Simulation summary

compound  system  functional  remark  result
amorphous In-Ga oxide (In:Ga = 1:5)  O atom (neighbours Ga at 1.86 Å (which has 4 O), Ga at 1.91 Å (5 O), In at 2.14 Å (6 O); 3.73 Å from the defect) at an O vacancy (charge +2; the missing O was bonded to 1 In and 2 Ga; nearest metals Ga at 2.5 Å, In at 2.7 Å, In at 3.4 Å, Ga at 3.6 Å and Ga at 3.7 Å), 1 eV broadening, energy scale calibrated to ZnO's measured peak  r2SCAN with half a core hole  such values missed their lab check; a learned potential made the glass; includes a lasting rearrangement of the glass  onset of the O K-edge absorption (where the cross-section reaches 0.25 Mb) 532.28 eV; centroid of the O K-edge absorption (over 528 to 548 eV) 539.14 eV; peak energy of the O K-edge absorption (1st of 3 peaks) 533.9 eV; peak energy of the O K-edge absorption (2nd of 3 peaks) 536.8 eV; peak energy of the O K-edge absorption (3rd of 3 peaks) 539.3 eV
amorphous In-Zn oxide (In:Zn = 1:5)  O atom (neighbours Zn at 1.95 Å (which has 4 O), Zn at 1.96 Å (4 O), Zn at 1.96 Å (4 O), Zn at 1.99 Å (4 O)), defect-free, quenched sample 1, rearranged to a lower form, 1 eV broadening, energy scale calibrated to ZnO's measured peak  r2SCAN with half a core hole  such values missed their lab check; a learned potential made the glass  onset of the O K-edge absorption (where the cross-section reaches 0.25 Mb) 532.44 eV; centroid of the O K-edge absorption (over 528 to 548 eV) 538.83 eV; peak energy of the O K-edge absorption (1st of 2 peaks) 537.9 eV; peak energy of the O K-edge absorption (2nd of 2 peaks) 543.5 eV
a-In–Ga–Zn–O with cation ratio In:Ga:Zn = 1:1:4  O atom (neighbours Zn at 1.93 Å (which has 4 O), Zn at 1.98 Å (5 O), Zn at 1.99 Å (4 O), Zn at 2.10 Å (5 O)), defect-free, quenched sample 5, 1 eV broadening, energy scale calibrated to ZnO's measured peak  r2SCAN with a full core hole  such values missed their lab check; a learned potential made the glass  onset of the O K-edge absorption (where the cross-section reaches 0.25 Mb) 531.95 eV; centroid of the O K-edge absorption (over 528 to 548 eV) 538.39 eV; peak energy of the O K-edge absorption (1st of 2 peaks) 534.7 eV; peak energy of the O K-edge absorption (2nd of 2 peaks) 538.0 eV
non-crystalline In-Ga oxide of metal composition In:Ga = 1:2  O atom (of a hydroxyl; neighbours Ga at 1.92 Å (which has 5 O), Ga at 2.04 Å (5 O); H at 0.973 Å; 0.97 Å from the defect) at interstitial H (charge +1; as a hydroxyl; nearest metals Ga at 2.4 Å, Ga at 2.4 Å, Ga at 2.7 Å, Ga at 2.8 Å and Ga at 3.0 Å), 1 eV broadening, energy scale calibrated to ZnO's measured peak  r2SCAN with half a core hole  such values missed their lab check; a learned potential made the glass; includes a lasting rearrangement of the glass  onset of the O K-edge absorption (where the cross-section reaches 0.25 Mb) 534.33 eV; centroid of the O K-edge absorption (over 528 to 548 eV) 540.50 eV; peak energy of the O K-edge absorption (1st of 3 peaks) 538.5 eV; peak energy of the O K-edge absorption (2nd of 3 peaks) 540.6 eV; peak energy of the O K-edge absorption (3rd of 3 peaks) 547.0 eV
non-crystalline Ga-Zn oxide of metal composition Ga:Zn = 1:2  O atom (of a hydroxyl; neighbours Ga at 1.87 Å (which has 4 O), Zn at 2.08 Å (4 O), Zn at 2.20 Å (4 O); H at 0.974 Å; 0.97 Å from the defect) at interstitial H (charge +1; as a hydroxyl; nearest metals Zn at 2.5 Å, Ga at 2.5 Å, Zn at 2.6 Å, Zn at 2.9 Å and Zn at 3.1 Å), 1 eV broadening, energy scale calibrated to ZnO's measured peak  r2SCAN with half a core hole  such values missed their lab check; a learned potential made the glass  onset of the O K-edge absorption (where the cross-section reaches 0.25 Mb) 534.61 eV; centroid of the O K-edge absorption (over 528 to 548 eV) 540.26 eV; peak energy of the O K-edge absorption (the only peak) 540.3 eV
a-In–Ga–Zn–O with cation ratio In:Ga:Zn = 5:1:6  O atom (neighbours Zn at 2.00 Å (which has 4 O), In at 2.09 Å (4 O), Zn at 2.11 Å (4 O), In at 2.30 Å (6 O); 2.69 Å from the defect) at an O vacancy (charge +2; the missing O was bonded to 2 In and 2 Zn; nearest metals Zn at 2.1 Å, In at 2.2 Å, In at 2.3 Å, Zn at 2.4 Å and Zn at 3.2 Å), 1 eV broadening, energy scale calibrated to ZnO's measured peak  r2SCAN with half a core hole  such values missed their lab check; a learned potential made the glass  onset of the O K-edge absorption (where the cross-section reaches 0.25 Mb) 531.16 eV; centroid of the O K-edge absorption (over 528 to 548 eV) 538.30 eV; peak energy of the O K-edge absorption (the only peak) 534.2 eV
a-In–Ga–Zn–O with cation ratio In:Ga:Zn = 4:2:3  O atom (of those within 4 Å) whose 1s level changes most at an O vacancy (charge 0)  r2SCAN with a full core hole  such values missed their lab check; a learned potential made the glass; some sites may ionize in a larger cell; some sites include a lasting rearrangement of the glass  onset of the O K-edge absorption (where the cross-section reaches 0.25 Mb, with 1 eV broadening, calibrated to ZnO's measured peak, mean over the 4 sites where it's bonded to 1 In, 1 Ga and 1 Zn) 531.59 eV; centroid of the O K-edge absorption (over 528 to 548 eV, with 1 eV broadening, calibrated to ZnO's measured peak, mean over 23 sites) 538.49 eV; centroid of the O K-edge absorption (over 528 to 548 eV, with 1 eV broadening, calibrated to ZnO's measured peak, lowest of 23 sites) 538.00 eV; centroid of the O K-edge absorption (over 528 to 548 eV, with 1 eV broadening, calibrated to ZnO's measured peak, highest of 23 sites) 538.97 eV; scatter (1σ) of the centroid of the O K-edge absorption (over 23 sites) 0.25 eV; centroid of the O K-edge absorption (over 528 to 548 eV, with 1 eV broadening, calibrated to ZnO's measured peak, mean over the 3 sites where it's bonded to 2 In, 1 Ga and 1 Zn) 538.58 eV
amorphous InGaZnO4  O atom (neighbours Ga at 1.85 Å (which has 4 O), Zn at 1.91 Å (4 O), In at 2.16 Å (5 O); 1.68 Å from the defect) at an O vacancy (charge +2; the missing O was bonded to 1 In, 1 Ga and 2 Zn; nearest metals Zn at 1.9 Å, Ga at 2.0 Å, Zn at 2.4 Å, In at 2.5 Å and Ga at 3.2 Å), 1 eV broadening, energy scale calibrated to ZnO's measured peak  r2SCAN with half a core hole  such values missed their lab check; a learned potential made the glass  onset of the O K-edge absorption (where the cross-section reaches 0.25 Mb) 531.84 eV; centroid of the O K-edge absorption (over 528 to 548 eV) 538.86 eV; peak energy of the O K-edge absorption (1st of 4 peaks) 534.1 eV; peak energy of the O K-edge absorption (2nd of 4 peaks) 536.8 eV; peak energy of the O K-edge absorption (3rd of 4 peaks) 539.5 eV; peak energy of the O K-edge absorption (4th of 4 peaks) 546.8 eV
amorphous Ga2O3  O atom (neighbours Ga at 1.81 Å (which has 4 O), Ga at 1.84 Å (4 O), Ga at 2.16 Å (5 O)), defect-free, quenched sample 7, 1 eV broadening, energy scale calibrated to ZnO's measured peak  LAK with a full core hole on r2SCAN geometries  such values missed their lab check; a learned potential made the glass  onset of the O K-edge absorption (where the cross-section reaches 0.25 Mb) 532.17 eV; centroid of the O K-edge absorption (over 528 to 548 eV) 538.97 eV; peak energy of the O K-edge absorption (1st of 3 peaks) 533.7 eV; peak energy of the O K-edge absorption (2nd of 3 peaks) 539.9 eV; peak energy of the O K-edge absorption (3rd of 3 peaks) 545.5 eV
non-crystalline Ga-Zn oxide of metal composition Ga:Zn = 1:1  O atom (neighbours Zn at 1.87 Å (which has 4 O), Zn at 1.99 Å (4 O), Zn at 2.00 Å (4 O), Zn at 2.28 Å (5 O)), defect-free, quenched sample 4, 1 eV broadening, energy scale calibrated to ZnO's measured peak  r2SCAN with half a core hole  such values missed their lab check; a learned potential made the glass  onset of the O K-edge absorption (where the cross-section reaches 0.25 Mb) 531.65 eV; centroid of the O K-edge absorption (over 528 to 548 eV) 538.51 eV; peak energy of the O K-edge absorption (the only peak) 536.2 eV
non-crystalline Ga-Zn oxide of metal composition Ga:Zn = 2:1  O atom (neighbours Ga at 1.86 Å (which has 4 O), Ga at 1.90 Å (4 O), Zn at 2.08 Å (4 O), Zn at 2.11 Å (4 O)), defect-free, quenched sample 2, 1 eV broadening, energy scale calibrated to ZnO's measured peak  LAK with a full core hole on r2SCAN geometries  such values missed their lab check; a learned potential made the glass  onset of the O K-edge absorption (where the cross-section reaches 0.25 Mb) 532.90 eV; centroid of the O K-edge absorption (over 528 to 548 eV) 538.87 eV; peak energy of the O K-edge absorption (1st of 3 peaks) 534.4 eV; peak energy of the O K-edge absorption (2nd of 3 peaks) 536.9 eV; peak energy of the O K-edge absorption (3rd of 3 peaks) 545.4 eV
a-In–Ga–Zn–O with cation ratio In:Ga:Zn = 2:3:1  hydroxyl's O at interstitial H (charge +1)  r2SCAN with a full core hole  such values missed their lab check; a learned potential made the glass; some sites aren't minima in HSE06; some sites include a lasting rearrangement of the glass  onset of the O K-edge absorption (where the cross-section reaches 0.25 Mb, with 1 eV broadening, calibrated to ZnO's measured peak, mean over the 6 sites where it's bonded to 3 In) 533.37 eV; onset of the O K-edge absorption (where the cross-section reaches 0.25 Mb, with 1 eV broadening, calibrated to ZnO's measured peak, mean over the 9 sites where it's bonded to 1 In and 1 Ga) 533.65 eV; onset of the O K-edge absorption (where the cross-section reaches 0.25 Mb, with 1 eV broadening, calibrated to ZnO's measured peak, mean over the 3 sites where it's bonded to 1 In and 2 Ga) 534.13 eV; onset of the O K-edge absorption (where the cross-section reaches 0.25 Mb, with 1 eV broadening, calibrated to ZnO's measured peak, mean over the 4 sites where it's bonded to 1 In, 1 Ga and 1 Zn) 533.62 eV; centroid of the O K-edge absorption (over 528 to 548 eV, with 1 eV broadening, calibrated to ZnO's measured peak, mean over 34 sites) 539.46 eV; centroid of the O K-edge absorption (over 528 to 548 eV, with 1 eV broadening, calibrated to ZnO's measured peak, lowest of 34 sites) 538.87 eV
amorphous In2O3  O atom (neighbours In at 2.12 Å (which has 6 O), In at 2.13 Å (5 O), In at 2.17 Å (6 O), In at 2.17 Å (6 O)), defect-free, quenched sample 6, 1 eV broadening, energy scale calibrated to ZnO's measured peak  r2SCAN with a full core hole  such values missed their lab check; a learned potential made the glass  onset of the O K-edge absorption (where the cross-section reaches 0.25 Mb) 531.99 eV; centroid of the O K-edge absorption (over 528 to 548 eV) 538.56 eV; peak energy of the O K-edge absorption (1st of 3 peaks) 533.5 eV; peak energy of the O K-edge absorption (2nd of 3 peaks) 537.6 eV; peak energy of the O K-edge absorption (3rd of 3 peaks) 539.2 eV
a-In–Ga–Zn–O with cation ratio In:Ga:Zn = 3:2:1  O atom (neighbours Zn at 1.90 Å (which has 4 O), Zn at 1.99 Å (4 O), In at 2.14 Å (6 O), In at 2.42 Å (6 O)), defect-free, quenched sample 7, 1 eV broadening, energy scale calibrated to ZnO's measured peak  r2SCAN with a full core hole  such values missed their lab check; a learned potential made the glass  onset of the O K-edge absorption (where the cross-section reaches 0.25 Mb) 531.63 eV; centroid of the O K-edge absorption (over 528 to 548 eV) 538.48 eV; peak energy of the O K-edge absorption (1st of 3 peaks) 533.8 eV; peak energy of the O K-edge absorption (2nd of 3 peaks) 537.5 eV; peak energy of the O K-edge absorption (3rd of 3 peaks) 542.4 eV
non-crystalline In-Zn oxide of metal composition In:Zn = 1:3  O atom (neighbours Zn at 1.92 Å (which has 4 O), Zn at 1.98 Å (4 O), In at 2.05 Å (6 O), In at 2.10 Å (5 O)), defect-free, quenched sample 5, 1 eV broadening, energy scale calibrated to ZnO's measured peak  r2SCAN with a full core hole  such values missed their lab check; a learned potential made the glass  onset of the O K-edge absorption (where the cross-section reaches 0.25 Mb) 531.97 eV; centroid of the O K-edge absorption (over 528 to 548 eV) 539.03 eV; peak energy of the O K-edge absorption (1st of 3 peaks) 533.7 eV; peak energy of the O K-edge absorption (2nd of 3 peaks) 540.0 eV; peak energy of the O K-edge absorption (3rd of 3 peaks) 546.5 eV
non-crystalline In-Zn oxide of metal composition In:Zn = 5:1  O atom (neighbours In at 2.04 Å (which has 5 O), In at 2.07 Å (6 O), In at 2.11 Å (5 O)), defect-free, quenched sample 5, rearranged to a lower form, 1 eV broadening, energy scale calibrated to ZnO's measured peak  r2SCAN with a full core hole  such values missed their lab check; a learned potential made the glass  onset of the O K-edge absorption (where the cross-section reaches 0.25 Mb) 531.05 eV; centroid of the O K-edge absorption (over 528 to 548 eV) 538.52 eV; peak energy of the O K-edge absorption (1st of 4 peaks) 534.1 eV; peak energy of the O K-edge absorption (2nd of 4 peaks) 537.3 eV; peak energy of the O K-edge absorption (3rd of 4 peaks) 539.8 eV; peak energy of the O K-edge absorption (4th of 4 peaks) 542.4 eV
non-crystalline In-Zn oxide of metal composition In:Zn = 1:1  O atom (neighbours In at 2.15 Å (which has 6 O), In at 2.15 Å (5 O), Zn at 2.19 Å (4 O), In at 2.20 Å (5 O)), defect-free, quenched sample 6, 1 eV broadening, energy scale calibrated to ZnO's measured peak  LAK with a full core hole on r2SCAN geometries  such values missed their lab check; a learned potential made the glass  onset of the O K-edge absorption (where the cross-section reaches 0.25 Mb) 530.94 eV; centroid of the O K-edge absorption (over 528 to 548 eV) 538.08 eV; peak energy of the O K-edge absorption (1st of 2 peaks) 533.0 eV; peak energy of the O K-edge absorption (2nd of 2 peaks) 538.3 eV
amorphous In-Ga oxide (In:Ga = 1:1)  O atom (neighbours Ga at 1.83 Å (which has 4 O), Ga at 2.01 Å (6 O), In at 2.11 Å (5 O)), defect-free, quenched sample 5, 1 eV broadening, energy scale calibrated to ZnO's measured peak  LAK with a full core hole on r2SCAN geometries  such values missed their lab check; a learned potential made the glass  onset of the O K-edge absorption (where the cross-section reaches 0.25 Mb) 531.78 eV; centroid of the O K-edge absorption (over 528 to 548 eV) 538.63 eV; peak energy of the O K-edge absorption (1st of 5 peaks) 533.3 eV; peak energy of the O K-edge absorption (2nd of 5 peaks) 535.4 eV; peak energy of the O K-edge absorption (3rd of 5 peaks) 537.6 eV; peak energy of the O K-edge absorption (4th of 5 peaks) 539.9 eV
a-In–Ga–Zn–O with cation ratio In:Ga:Zn = 5:1:3  mean spectrum of 48 random O atoms, defect-free, 1 eV broadening, energy scale calibrated to ZnO's measured peak  LAK with a full core hole on r2SCAN geometries  such values missed their lab check; a learned potential made the glass  onset of the O K-edge absorption (where the cross-section reaches 0.25 Mb) 531.64 eV; centroid of the O K-edge absorption (over 528 to 548 eV) 538.40 eV; peak energy of the O K-edge absorption (1st of 2 peaks) 533.9 eV; peak energy of the O K-edge absorption (2nd of 2 peaks) 537.2 eV
amorphous In-Zn oxide (In:Zn = 2:1)  O atom (neighbours Zn at 2.07 Å (which has 4 O), Zn at 2.07 Å (4 O), In at 2.10 Å (5 O), In at 2.11 Å (6 O)), defect-free, quenched sample 2, 1 eV broadening, energy scale calibrated to ZnO's measured peak  r2SCAN with half a core hole  such values missed their lab check; a learned potential made the glass  onset of the O K-edge absorption (where the cross-section reaches 0.25 Mb) 531.06 eV; centroid of the O K-edge absorption (over 528 to 548 eV) 538.86 eV; peak energy of the O K-edge absorption (1st of 4 peaks) 533.0 eV; peak energy of the O K-edge absorption (2nd of 4 peaks) 534.6 eV; peak energy of the O K-edge absorption (3rd of 4 peaks) 539.7 eV; peak energy of the O K-edge absorption (4th of 4 peaks) 544.1 eV
a-In–Ga–Zn–O with cation ratio In:Ga:Zn = 1:3:2  O atom (of a hydroxyl; neighbours Ga at 1.95 Å (which has 5 O), Ga at 1.99 Å (5 O); H at 0.974 Å; 0.97 Å from the defect) at interstitial H (charge +1; as a hydroxyl; nearest metals Ga at 2.5 Å, Ga at 2.5 Å, Ga at 3.3 Å, Zn at 3.4 Å and Ga at 3.5 Å), 1 eV broadening, energy scale calibrated to ZnO's measured peak  LAK with a full core hole on r2SCAN geometries  such values missed their lab check; a learned potential made the glass  onset of the O K-edge absorption (where the cross-section reaches 0.25 Mb) 533.85 eV; centroid of the O K-edge absorption (over 528 to 548 eV) 539.34 eV; peak energy of the O K-edge absorption (1st of 2 peaks) 536.0 eV; peak energy of the O K-edge absorption (2nd of 2 peaks) 544.8 eV
a-In–Ga–Zn–O with cation ratio In:Ga:Zn = 4:1:1  O atom (neighbours In at 2.14 Å (which has 5 O), In at 2.20 Å (6 O), In at 2.26 Å (6 O), In at 2.27 Å (5 O); 3.6 Å from the defect) at an O vacancy (charge +2; the missing O was bonded to 3 In; nearest metals In at 2.3 Å, In at 2.4 Å, In at 2.8 Å, In at 3.6 Å and In at 3.6 Å), 1 eV broadening, energy scale calibrated to ZnO's measured peak  LAK with a full core hole on r2SCAN geometries  such values missed their lab check; a learned potential made the glass; includes a lasting rearrangement of the glass  onset of the O K-edge absorption (where the cross-section reaches 0.25 Mb) 531.23 eV; centroid of the O K-edge absorption (over 528 to 548 eV) 537.87 eV; peak energy of the O K-edge absorption (1st of 2 peaks) 532.9 eV; peak energy of the O K-edge absorption (2nd of 2 peaks) 537.9 eV
non-crystalline Ga-Zn oxide of metal composition Ga:Zn = 1:5  mean spectrum of 8 random O atoms, defect-free, quenched sample 7, 1 eV broadening, energy scale calibrated to ZnO's measured peak  r2SCAN with a full core hole  such values missed their lab check; a learned potential made the glass  onset of the O K-edge absorption (where the cross-section reaches 0.25 Mb) 532.03 eV; centroid of the O K-edge absorption (over 528 to 548 eV) 538.70 eV; peak energy of the O K-edge absorption (1st of 2 peaks) 534.6 eV; peak energy of the O K-edge absorption (2nd of 2 peaks) 536.8 eV
non-crystalline Ga-Zn oxide of metal composition Ga:Zn = 5:1  O atom (neighbours Ga at 1.81 Å (which has 4 O), Ga at 1.93 Å (5 O), Ga at 1.95 Å (5 O)), defect-free, quenched sample 2, 1 eV broadening, energy scale calibrated to ZnO's measured peak  r2SCAN with a full core hole  such values missed their lab check; a learned potential made the glass  onset of the O K-edge absorption (where the cross-section reaches 0.25 Mb) 532.80 eV; centroid of the O K-edge absorption (over 528 to 548 eV) 539.00 eV; peak energy of the O K-edge absorption (1st of 4 peaks) 534.5 eV; peak energy of the O K-edge absorption (2nd of 4 peaks) 537.9 eV; peak energy of the O K-edge absorption (3rd of 4 peaks) 540.8 eV; peak energy of the O K-edge absorption (4th of 4 peaks) 546.7 eV
a-In–Ga–Zn–O with cation ratio In:Ga:Zn = 1:2:1  O atom (neighbours Ga at 1.83 Å (which has 4 O), Zn at 1.89 Å (4 O), In at 2.08 Å (5 O)), defect-free, quenched sample 6, 1 eV broadening, energy scale calibrated to ZnO's measured peak  LAK with a full core hole on r2SCAN geometries  such values missed their lab check; a learned potential made the glass  onset of the O K-edge absorption (where the cross-section reaches 0.25 Mb) 531.93 eV; centroid of the O K-edge absorption (over 528 to 548 eV) 538.42 eV; peak energy of the O K-edge absorption (the only peak) 536.4 eV
a-In–Ga–Zn–O with cation ratio In:Ga:Zn = 2:1:3  O atom (neighbours Zn at 1.95 Å (which has 4 O), In at 2.12 Å (6 O), In at 2.22 Å (6 O), Zn at 2.26 Å (6 O)), defect-free, quenched sample 3, 1 eV broadening, energy scale calibrated to ZnO's measured peak  LAK with a full core hole on r2SCAN geometries  such values missed their lab check; a learned potential made the glass  onset of the O K-edge absorption (where the cross-section reaches 0.25 Mb) 531.65 eV; centroid of the O K-edge absorption (over 528 to 548 eV) 538.29 eV; peak energy of the O K-edge absorption (1st of 3 peaks) 533.3 eV; peak energy of the O K-edge absorption (2nd of 3 peaks) 536.9 eV; peak energy of the O K-edge absorption (3rd of 3 peaks) 546.4 eV
amorphous In-Zn oxide (In:Zn = 1:2)  O atom (neighbours Zn at 1.83 Å (which has 4 O), Zn at 1.89 Å (4 O), Zn at 1.95 Å (4 O), Zn at 2.13 Å (5 O)), defect-free, quenched sample 6, 1 eV broadening, energy scale calibrated to ZnO's measured peak  LAK with a full core hole on r2SCAN geometries  such values missed their lab check; a learned potential made the glass  onset of the O K-edge absorption (where the cross-section reaches 0.25 Mb) 532.02 eV; centroid of the O K-edge absorption (over 528 to 548 eV) 538.75 eV; peak energy of the O K-edge absorption (1st of 4 peaks) 534.8 eV; peak energy of the O K-edge absorption (2nd of 4 peaks) 536.9 eV; peak energy of the O K-edge absorption (3rd of 4 peaks) 542.8 eV; peak energy of the O K-edge absorption (4th of 4 peaks) 545.5 eV
a-In–Ga–Zn–O with cation ratio In:Ga:Zn = 1:4:1  O atom (neighbours Ga at 1.88 Å (which has 4 O), Ga at 1.95 Å (4 O), In at 2.19 Å (6 O), In at 2.58 Å (6 O)), defect-free, quenched sample 7, 1 eV broadening, energy scale calibrated to ZnO's measured peak  r2SCAN with a full core hole  such values missed their lab check; a learned potential made the glass  onset of the O K-edge absorption (where the cross-section reaches 0.25 Mb) 532.88 eV; centroid of the O K-edge absorption (over 528 to 548 eV) 538.21 eV; peak energy of the O K-edge absorption (1st of 2 peaks) 534.7 eV; peak energy of the O K-edge absorption (2nd of 2 peaks) 537.4 eV
amorphous In-Ga oxide (In:Ga = 3:1)  O atom (neighbours In at 2.11 Å (which has 6 O), In at 2.14 Å (5 O), In at 2.15 Å (6 O), In at 2.58 Å (7 O)), defect-free, quenched sample 7, 1 eV broadening, energy scale calibrated to ZnO's measured peak  r2SCAN with half a core hole  such values missed their lab check; a learned potential made the glass  onset of the O K-edge absorption (where the cross-section reaches 0.25 Mb) 531.23 eV; centroid of the O K-edge absorption (over 528 to 548 eV) 538.40 eV; peak energy of the O K-edge absorption (1st of 2 peaks) 532.7 eV; peak energy of the O K-edge absorption (2nd of 2 peaks) 537.3 eV
a-In–Ga–Zn–O with cation ratio In:Ga:Zn = 2:1:2  O atom (neighbours Zn at 2.01 Å (which has 4 O), Ga at 2.17 Å (5 O), In at 2.18 Å (6 O), In at 2.27 Å (6 O)), defect-free, quenched sample 5, 1 eV broadening, energy scale calibrated to ZnO's measured peak  LAK with a full core hole on r2SCAN geometries  such values missed their lab check; a learned potential made the glass  onset of the O K-edge absorption (where the cross-section reaches 0.25 Mb) 531.77 eV; centroid of the O K-edge absorption (over 528 to 548 eV) 537.99 eV; peak energy of the O K-edge absorption (1st of 3 peaks) 534.0 eV; peak energy of the O K-edge absorption (2nd of 3 peaks) 538.9 eV; peak energy of the O K-edge absorption (3rd of 3 peaks) 544.3 eV
amorphous In-Ga-Zn oxide (In:Ga:Zn = 2:1:1)  O atom (neighbours Ga at 1.89 Å (which has 5 O), Zn at 2.07 Å (5 O), Zn at 2.09 Å (4 O), In at 2.14 Å (5 O)), defect-free, quenched sample 6, 1 eV broadening, energy scale calibrated to ZnO's measured peak  r2SCAN with half a core hole  such values missed their lab check; a learned potential made the glass  onset of the O K-edge absorption (where the cross-section reaches 0.25 Mb) 532.34 eV; centroid of the O K-edge absorption (over 528 to 548 eV) 538.75 eV; peak energy of the O K-edge absorption (1st of 2 peaks) 535.3 eV; peak energy of the O K-edge absorption (2nd of 2 peaks) 537.8 eV
a-In–Ga–Zn–O with cation ratio In:Ga:Zn = 10:1:1  O atom (neighbours In at 2.13 Å (which has 4 O), In at 2.21 Å (5 O), In at 2.38 Å (6 O), In at 2.40 Å (5 O); 2.5 Å from the defect) at an O vacancy (charge +2; the missing O was bonded to 4 In; nearest metals In at 2.3 Å, In at 2.5 Å, In at 2.5 Å, In at 3.1 Å and In at 3.6 Å), 1 eV broadening, energy scale calibrated to ZnO's measured peak  r2SCAN with half a core hole  such values missed their lab check; a learned potential made the glass  onset of the O K-edge absorption (where the cross-section reaches 0.25 Mb) 530.82 eV; centroid of the O K-edge absorption (over 528 to 548 eV) 537.62 eV; peak energy of the O K-edge absorption (1st of 3 peaks) 532.2 eV; peak energy of the O K-edge absorption (2nd of 3 peaks) 535.4 eV; peak energy of the O K-edge absorption (3rd of 3 peaks) 538.3 eV